hexagonal Ti₆Ru₆AsP₅ in P6̄2m, No. 189 by r2SCAN+rVV10 => net spin moment 0.00 μB/atom
orthorhombic Zr₃O₃N₂ in Cmcm, No. 63 by HSE06 => net spin moment 0.00 μB/atom
ZnIn5Sn2O12 in I212121 by r²SCAN => net spin moment 0.00 μB/atom
rhombohedral In₃Te₄ in R3̄m, No. 166 by optB86b-vdW => net spin moment 0.00 μB/atom
orthorhombic HgCdAs₄ in F222, No. 22 by r2SCANh => net spin moment 0.00 μB/atom
WMn3B4 in Pm by r²SCAN => net spin moment 0.90 μB/atom
monoclinic Cs₂Rb₈Cr₁₁Te₁₆ in Cm, No. 8 by r²SCAN (remark: the magnetic order is undecided) => net spin moment 0.11 μB/atom
SnPo in P213 by r²SCAN => net spin moment 0.00 μB/atom
hexagonal KNbS₂ in P6₃/mmc, No. 194 by r²SCAN => net spin moment 0.00 μB/atom
tetragonal ZnBe₃Se₄ in P4̄m2, No. 115 by r2SCAN+rVV10 => net spin moment 0.00 μB/atom
cubic SnGeBr₈ in F4̄3m, No. 216 by r2SCAN+rVV10 => net spin moment 0.00 μB/atom
monoclinic W₂MoO₇F₂ in C2/m, No. 12 by PBEsol => net spin moment 0.00 μB/atom
orthorhombic K₂GaV₃O₁₀ in Pna2₁, No. 33 by r2SCAN+U => net spin moment 0.00 μB/atom
Rb2NiZn6 in P321 by PBEsol => net spin moment 0.00 μB/atom
monoclinic CaGe₃Se₄ in Pm, No. 6 by B3LYP => net spin moment 0.00 μB/atom
Sc2Au2SnSi in R3m by r²SCAN => net spin moment 0.00 μB/atom